{"formula": "Ni2HfP2", "sg": "No. 164", "xc": "r2SCAN", "hafnium electric field gradient (V_zz) [×10²¹ V/m²]": -3.24, "Hf-site field-gradient asymmetry parameter": 0.00, "Hf NQCC (absolute value) [MHz]": 264, "Hf NQR frequency ν_NQR (highest line) [MHz]": 56.5, "nickel electric field gradient (V_zz) [×10²¹ V/m²]": 3.33, "Ni-site field-gradient asymmetry parameter": 0.00}
{"formula": "Nd4B4O11F2", "sg": "No. 15", "xc": "r2SCAN", "fluorine electric field gradient (V_zz) [×10²¹ V/m²]": -2.29, "F-site field-gradient asymmetry parameter": 0.52}
{"formula": "Ga4PdIr3Ca2", "sg": "No. 115", "xc": "r2SCAN", "calcium electric field gradient (V_zz) [×10²¹ V/m²]": 0.96, "Ca-site field-gradient asymmetry parameter": 0.75, "Ca NQCC (absolute value) [MHz]": 0.943, "Ca NQR frequency ν_NQR (highest line) [MHz]": 0.190, "palladium electric field gradient (V_zz) [×10²¹ V/m²]": 10.6, "Pd-site field-gradient asymmetry parameter": 0.00}
{"formula": "Cu2SeCl2", "sg": "No. 15", "xc": "r2SCAN", "chlorine electric field gradient (V_zz) [×10²¹ V/m²]": 13.2, "Cl-site field-gradient asymmetry parameter": 0.98, "Cl NQCC (absolute value) [MHz]": 26.0, "Cl NQR frequency ν_NQR (highest line) [MHz]": 15.0}